First-principles data

Formula & Symmetry & System & Functional & Calculated electronic band gap [eV] \\
\hline
Cd$_{2}$SeTe & P4/nmm & (100) surface, film thickness 4.2 Å & sX-LDA & 1.05 \\